Calculations on InGa3Te4 (space group R3m) with a calculation of effective masses (r2SCAN on HSE06+D3's structure, without spin-orbit coupling) yield a hole effective mass in the lightest direction of 0.10 m_e, a largest principal effective mass of holes of 0.77 m_e, an energy separation between the highest and second-highest valence bands at the VBM k-point of 0.96 eV, a smallest vertical gap to the next band up among states near the conduction band edge of 0.42 eV, a smallest energy separation to the next band among states near the valence band maximum of 0.86 eV and a r2SCAN mean effective mass m* of the heavier carrier type of 0.24 m_e.
Calculations on tetragonal LiZr₃N₄ (space group I4/mmm, #139) with DFT-r2SCAN yield a lowest principal value of ρe-ph at room temperature from the r2SCAN functional of 20.32 μΩ-cm, a resistivity ratio of the least conductive to the most conductive direction at the r2SCAN level of 1.67, a phonon contribution to the resistivity at 77 K (Ziman formula, r2SCAN meta-GGA) of 1.60 μΩ-cm, a temperature coefficient of the phonon-limited resistivity at room temperature of 0.47 % per K, a Drude relaxation time at room temperature (r2SCAN) of 9.5 fs and an intraband plasma energy at the r2SCAN level of 4.67 eV.
Calculations on trigonal CaMn₅As₄ (space group P3̄m1, #164) with DFT-r2SCAN (remark: or more) yield a largest principal effective mass of holes of 50 m_e.
With r2SCAN+rVV10, we obtain for Cs3SbTe3 (space group R3m) a Debye average elastic wave velocity (vm) of 1.40 km s⁻¹, a longitudinal sound velocity along the fastest direction of 2.72 km s⁻¹, a minimum sound velocity over all directions of 1.13 km s⁻¹, a polycrystalline acoustic impedance of 10.4 MRayl and a minimum lattice thermal conductivity at room temperature (Cahill model) of 0.20 W/m·K.
With DFT-r2SCAN, we obtain for ThSiTe (space group I4/mmm) a V/N of 27 Å3/atom.
Calculations on hexagonal Hf₂SnB₃ (space group P6̄m2, #187) with DFT-r2SCAN yield a mass per unit volume of 10.70 g/cm³, a formation energy ΔEcp relative to the most competing phases of 40 meV per atom, a cohesive energy Ec of 6.59 eV atom⁻¹ and an electronic DOS g(EF) of 0.11 per eV per atom.
Calculations on trigonal Ti₂(CN₂)N₂ (space group P3̄m1, #164) with r2SCAN, of the electrons alone, at long wavelengths yield a birefringence δ of 0.303 and a refractive index of 3.020.
Calculations on K3Ga4Al5 (space group I-4m2) with DFT-HSE06 yield a theoretical E_gap of 0.2 eV.
With DFT-r2SCAN, we obtain for hexagonal Ca₂La₃Ge₃ (space group P6₃/mcm, #193) a vF (rms) of 3.43 10⁵ m/s.
Calculations on orthorhombic ScGaSeS₂ (space group Pmn2₁, #31) (temperature: 300) with Boltzmann equation in PBEsol yield a mean κL at room temperature (BTE, PBEsol) of 5.64 W/m·K.
Calculations on HgI2 (space group P-3m1) with r2SCAN+D4 yield a magnetic moment per atom of 0.0 μB/atom.
Calculations on hexagonal Zn₄TeCl₆ (space group P6₃mc, #186) with r2SCAN+rVV10 yield a magnetic moment per atom of 0.0 μB/atom.